r2SCAN gives Sr2CuGeSi2 in Fmmm, no. 69 a DOS(E_F) of 0.12 per eV per atom.

r2SCAN+rVV10 predicts that NiSeCl in Pmmn, no. 59 has a DOS(E_F) of 0.32 per eV per atom.

r2SCAN gives NbCuGa in P2_1/m, no. 11 a DOS(E_F) of 0.40 per eV per atom.

r2SCAN predicts that Mg3Ag4Zn in I4/mmm has a DOS(E_F) of 0.28 per eV per atom.

r2SCAN gives YAu3Ga2 in C2/m, no. 12 a DOS(E_F) of 0.29 per eV per atom.

r2SCAN predicts that Cu2MnCr3Se8 in R-3m, no. 166 has a DOS(E_F) of 0.30 per eV per atom.

r2SCAN predicts that La2Rh4GaSi3 in P-4m2, no. 115 has a DOS(E_F) of 0.61 per eV per atom.

r2SCAN gives RhPt7 in Fm-3m, no. 225 a DOS(E_F) of 1.40 per eV per atom.

r2SCAN predicts that VW in P4/nmm, no. 129 has a DOS(E_F) of 0.90 per eV per atom.

r2SCAN gives Ti3TaZn in C2/m, no. 12 a DOS(E_F) of 0.87 per eV per atom.

r2SCAN+rVV10 predicts that CaSbTe2F in P4/nmm, no. 129 has a DOS(E_F) of 0.019 per eV per atom.

r2SCAN gives Ni5SnSb in P4/mmm a DOS(E_F) of 0.50 per eV per atom.

r2SCAN predicts that Zr8C4O in P-4m2, no. 115 has a DOS(E_F) of 0.42 per eV per atom.

r2SCAN predicts that Pd9Cu2Zn in P4/mmm, no. 123 has a DOS(E_F) of 1.01 per eV per atom.

r2SCAN gives Nb3In in P4/mmm, no. 123 a DOS(E_F) of 0.58 per eV per atom.

r2SCAN gives Au2GeBi2 in P-1, no. 2 a DOS(E_F) of 0.39 per eV per atom.

r2SCAN predicts that Mg3PdIn3 in P6_3/mmc, no. 194 has a DOS(E_F) of 0.31 per eV per atom.

r2SCAN+rVV10 predicts that Ba6AuP2 in C2/m has a DOS(E_F) of 0.45 per eV per atom.

r2SCAN predicts that Ba3Pt2Au in Cmmm, no. 65 has a DOS(E_F) of 0.34 per eV per atom.

r2SCAN+rVV10 predicts that RbYCu2Sb2 in P-3m1, no. 164 has a DOS(E_F) of 0.18 per eV per atom.

r2SCAN gives PuPd in Pnma, no. 62 a DOS(E_F) of 1.19 per eV per atom.

r2SCAN+rVV10 predicts that PtSiBi in R-3m has a DOS(E_F) of 0.31 per eV per atom.

r2SCAN gives CaYCuSi3 in Fmmm, no. 69 a DOS(E_F) of 0.38 per eV per atom.

r2SCAN predicts that ErFe6Ga6 in Immm, no. 71 has a DOS(E_F) of 0.39 per eV per atom.

r2SCAN+rVV10 gives Ag5PdTe6 in C2/m, no. 12 a DOS(E_F) of 0.49 per eV per atom.

r2SCAN predicts that Ca3AuGe3 in C2/m, no. 12 has a DOS(E_F) of 0.23 per eV per atom.

r2SCAN predicts that Sr5Ir6O18 in Im-3 has a DOS(E_F) of 0.46 per eV per atom.

r2SCAN predicts that Ni2GaAs in P2_1/c, no. 14 has a DOS(E_F) of 0.31 per eV per atom.

r2SCAN gives LaAu4As in F-43m, no. 216 a DOS(E_F) of 0.052 per eV per atom.

r2SCAN gives Sc3CuZn in Cmcm, no. 63 a DOS(E_F) of 0.67 per eV per atom.

r2SCAN predicts that La2MgPd3Si4 in P-4m2 has a DOS(E_F) of 0.35 per eV per atom.

r2SCAN predicts that PdAu3 in Pmmn, no. 59 has a DOS(E_F) of 0.28 per eV per atom.